Simulation summary

a-InGaZnO₄ (low density, 5.24 g/cc), In atom (bonded to 5 O; 3.39 Å from the defect) at interstitial H (charge -1; as H on metal; nearest metals In at 1.8 Å, In at 2.9 Å, Zn at 3.3 Å, In at 3.4 Å and Zn at 3.5 Å) | r²SCAN (remark: such values missed their lab check, which had only other elements; a learned potential made the glass; usually not the lowest form at this charge) | quadrupole coupling C_Q of ¹¹⁵In: -168 MHz | field-gradient asymmetry η: 0.70